DFT results

The reaction O-H* + Ru(EtCp)(dmpd) → O-Ru(EtCp)* + Hdmpd (first ligand exchange; dmpd = 2,4-dimethylpentadienyl) on α-cristobalite SiO$_2$(101) with 4.9 single Si-OH groups per nm² (cell cross-section 1.63 nm² parallel to the surface) was studied in ωB97M-V//r2SCAN+rVV10 (remark: not checked against measurements), where its adsorption energy before reaction, E(adsorbed) − E(separated) equals -1.05 eV, its reaction energy after desorption of the gaseous product, relative to the separated reactants equals 1.39 eV, its energy of reaction from isolated reactants to isolated products, at the best site identified equals 0.86 eV, its ΔE$_{rxn}$ from the separated reactants to the adsorbed products, prior to desorption equals -0.54 eV and its E$_{des}$ of the gaseous product equals 1.93 eV.
A Ga atom (bonded to 5 O; 3.92 Å from the defect) at interstitial H (charge -1; as H on metal; nearest metals Zn at 1.7 Å, Zn at 1.8 Å, In at 3.1 Å, In at 3.4 Å and Zn at 3.7 Å) in underdense amorphous InGaZnO$_4$ of density 5.24 g/cm³ was studied in r²SCAN (remark: not checked against measurements; a learned potential made the glass; the structure isn't a minimum in HSE06; usually not the lowest form at this charge; includes a lasting rearrangement of the glass; without the cell's charged background, about 0.2 eV higher per unit of positive charge; with the core hole its sign may differ), where its Ga 1s binding energy shift in the initial-state approximation, relative to the Ga mean in the pristine film equals 0.01 eV and its initial-state chemical shift of the Ga 1s XPS binding energy from the same atom's defect-free value equals 0.12 eV.
the reaction MoOCl4(g) + 2 H2O(g) → Mo(s) + 3/2 O2(g) + 4 HCl(g) was studied in optB88-vdW//rev-vdW-DF2 (remark: this method missed its lab check, putting depositions too far uphill), where its electronic energy of reaction equals 8.31 eV, its reaction free energy ΔG(T = 200 °C, p$_i$ = 1 bar for each gas) equals 6.35 eV, its reaction free energy ΔG(T = 300 °C, p$_i$ = 1 bar for each gas) equals 6.03 eV and its reaction free energy ΔG(T = 400 °C, p$_i$ = 1 bar for each gas) equals 5.70 eV.
Within r2SCAN+rVV10, the etch step HBr(g) → Br (on 1 Hf) + H (on 1 O) (HBr splitting its H-Br bond, starting over Hf and O) on amorphous HfO$_2$ with 6.7×10¹⁴ F atoms/cm² (simulation cell with a 1.19 nm² cross-section parallel to the surface) (remark: not checked against measurements; no saddle was found; one patch of a glass that a learned potential made; the barrier from the intact adsorbed state is unknown; the surface is metastable, as it has a lower form) is found to have a transition-state energy relative to the initial state of the path of 0.00 eV.